Q: What does PET-OMat-S (machine-learned potential) give for Ga2B4As3Sb3 (P3m1) (+2% biaxial strain in the (0001) plane)?
A: The lowest optical phonon at the zone centre (negative if imaginary) is 44.87 cm⁻¹.

Task: estimate the MACE-MPA-0 (machine-learned potential) result for tetragonal Zn₄Cu (I4/mmm, No. 139) (on the lattice of Pt4Cu).
Answer: lowest optical phonon at the zone centre (negative if imaginary) 43.94 cm⁻¹

Task: estimate the r2SCAN result for rhombohedral InN (R3m, No. 160).
Answer: lowest optical phonon at the zone centre (negative if imaginary) 53.84 cm⁻¹, mean lattice thermal conductivity at 300 K 81.93 W/(m K), lattice thermal conductivity across the c axis at 300 K 88.44 W/(m K) and mean lattice thermal conductivity at 300 K with a single isotope of each element 82.99 W/(m K)
Experimentally, InN (P63mc) has a thermal conductivity of 1.2 W/(cm K). Experimentally, InN (wurtzite, P63mc) has a thermal conductivity of 1 W/(cm K) (300 K).

Task: estimate the SevenNet-l3i5 (machine-learned potential) result for rhombohedral CdPb₃Se₃Te (R3m, No. 160).
Answer: lowest optical phonon at the zone centre (negative if imaginary) 27.81 cm⁻¹

Task: estimate the PBEsol result for tetragonal YCuTl₅ (P4/mmm, No. 123).
Answer: lowest optical phonon at the zone centre (negative if imaginary) 42.73 cm⁻¹

Q: What does r2SCAN give for orthorhombic MgZn₄SeTe₄ (Imm2, No. 44) (+2.4% uniaxial strain along [001])?
A: The lowest optical phonon at the zone centre (negative if imaginary) is 38.58 cm⁻¹, the mean electronic relative permittivity is 6.961 and the long-wavelength refractive index (mean over directions) is 2.638.

Q: What does PET-OMat-S (machine-learned potential) give for LaTi2MgC (P4/mmm)?
A: The lowest optical phonon at the zone centre (negative if imaginary) is 60.56 cm⁻¹.

Task: estimate the PBEsol result for Sc3In2N5 (C2/m).
Answer: lowest optical phonon at the zone centre (negative if imaginary) 113.3 cm⁻¹, mean electronic relative permittivity 9.320, mean lattice thermal conductivity at 300 K 10.16 W/(m K), mean lattice thermal conductivity at 300 K with a single isotope of each element 10.17 W/(m K) and long-wavelength refractive index (mean over directions) 3.053

Q: What does PET-MAD-S 1.6 (machine-learned potential) give for tetragonal HfTiAu₂ (P4mm, No. 99) (-1.5% biaxial strain in the (001) plane)?
A: The lowest optical phonon at the zone centre (negative if imaginary) is 99.85 cm⁻¹.

Q: What does PBEsol give for monoclinic Rb₂AuLiSe₂ (C2/m, No. 12)?
A: The lowest optical phonon at the zone centre (negative if imaginary) is 25.14 cm⁻¹, the mean electronic relative permittivity is 3.916 and the long-wavelength refractive index (mean over directions) is 1.979.

Q: What does r²SCAN+rVV10 give for ZnWO4 (I41/a)?
A: The lowest optical phonon at the zone centre (negative if imaginary) is -77.72 cm⁻¹.

Task: estimate the HSE06 result for cubic Ti₆PdCd (Pm3̄, No. 200).
Answer: lowest optical phonon at the zone centre (negative if imaginary) 127.3 cm⁻¹

Task: estimate the PET-OMat-S (machine-learned potential) result for orthorhombic PtPd₂ (Cmcm, No. 63).
Answer: lowest optical phonon at the zone centre (negative if imaginary) 100.9 cm⁻¹

Q: What does HSE06 give for V3Al (P4/mmm) (-0.8% biaxial strain in the (100) plane)?
A: The lowest optical phonon at the zone centre (negative if imaginary) is 171.2 cm⁻¹.

Task: estimate the rev-vdW-DF2 result for 1T-TiTe2 (P-3m1) (+1.5% uniaxial strain along [1-100]).
Answer: lowest optical phonon at the zone centre (negative if imaginary) 98.99 cm⁻¹

Q: What does r2SCAN give for monoclinic AlNbO₄ (C2/m, No. 12) (+2% biaxial strain in the (001) plane, other dimensions held)?
A: The lowest optical phonon at the zone centre (negative if imaginary) is 113.7 cm⁻¹, the mean electronic relative permittivity is 3.911 and the long-wavelength refractive index (mean over directions) is 1.978.

Task: estimate the PBEsol result for Au2AgZn (P4/mmm).
Answer: lowest optical phonon at the zone centre (negative if imaginary) 67.31 cm⁻¹, resistivity from phonons at 300 K (in the basal plane) 4.516 μΩ cm, resistivity from phonons at 300 K (along c) 5.442 μΩ cm, electron-phonon coupling constant λ 0.294 and electrons' mean free path at 300 K 19.50 nm

Task: estimate the PBEsol result for macedonite (PbTiO₃) (+1% uniaxial strain along [100]).
Answer: lowest optical phonon at the zone centre (negative if imaginary) 87.49 cm⁻¹

Task: estimate the MACE-MPA-0 (machine-learned potential) result for orthorhombic PtIrNi₂Al₄ (Pmm2, No. 25).
Answer: lowest optical phonon at the zone centre (negative if imaginary) 59.32 cm⁻¹

Task: estimate the vdW-DF3-opt2 result for tetragonal RuPt (P4/mmm, No. 123) (+5.4% shear strain between [100] and [001]).
Answer: lowest optical phonon at the zone centre (negative if imaginary) 138.6 cm⁻¹

Task: estimate the PBEsol result for orthorhombic LaYRu₂Ge₂Si₄ (Amm2, No. 38).
Answer: lowest optical phonon at the zone centre (negative if imaginary) 93.34 cm⁻¹

Task: estimate the PBEsol result for monoclinic Sr₂OBrI (C2/m, No. 12).
Answer: lowest optical phonon at the zone centre (negative if imaginary) 35.06 cm⁻¹, mean electronic relative permittivity 3.380 and long-wavelength refractive index (mean over directions) 1.838

Task: estimate the r²SCAN+D3(BJ) result for monoclinic Zr₂SSe₂Te (Cm, No. 8).
Answer: lowest optical phonon at the zone centre (negative if imaginary) 64.11 cm⁻¹

Task: estimate the HSE06 result for trigonal SrCaAu₂Ga₂ (P3̄m1, No. 164) (-0.75% uniaxial strain along [1-100]).
Answer: lowest optical phonon at the zone centre (negative if imaginary) 57.83 cm⁻¹

Q: What does HSE06 give for orthorhombic Ga₃Al₂AsSb₄ (Imm2, No. 44) (+1.5% uniaxial strain along [010], other dimensions held)?
A: The lowest optical phonon at the zone centre (negative if imaginary) is 49.60 cm⁻¹.

Q: What does HSE12s give for anti-CdCl2-type Y₂C (+0.8% biaxial strain in the (0001) plane)?
A: The lowest optical phonon at the zone centre (negative if imaginary) is 128.7 cm⁻¹.

Task: estimate the PBEsol result for orthorhombic InGaAlSb₃ (Cmc2₁, No. 36).
Answer: lowest optical phonon at the zone centre (negative if imaginary) 29.69 cm⁻¹, mean lattice thermal conductivity at 300 K 10.44 W/(m K) and mean lattice thermal conductivity at 300 K with a single isotope of each element 10.51 W/(m K)

Q: What does r2SCAN give for orthorhombic GeTi₃C₃Sn (Amm2, No. 38)?
A: The lowest optical phonon at the zone centre (negative if imaginary) is 58.85 cm⁻¹.

Task: estimate the PBEsol result for tetragonal Cs₂PtF₄Cl₂ (I4/mmm, No. 139) (-1% uniaxial strain along [001]).
Answer: lowest optical phonon at the zone centre (negative if imaginary) 28.36 cm⁻¹, mean electronic relative permittivity 2.821, long-wavelength refractive index (mean over directions) 1.680 and birefringence (extraordinary less ordinary index) 0.146

Q: What does EAM (force field) give for B19 TiAu (Pmma) (+1.5% biaxial strain in the (001) plane, other dimensions held)?
A: The lowest optical phonon at the zone centre (negative if imaginary) is 47.04 cm⁻¹.

Q: What does r2SCAN give for Nb5Ag (Cmmm) (+3% uniaxial strain along [100], other dimensions held)?
A: The lowest optical phonon at the zone centre (negative if imaginary) is 89.89 cm⁻¹.

Q: What does PET-OMAD-S (machine-learned potential) give for monoclinic Ca₂Os₂Ge₂C (C2/m, No. 12) (+2.4% shear strain between [010] and [001])?
A: The lowest optical phonon at the zone centre (negative if imaginary) is 72.42 cm⁻¹.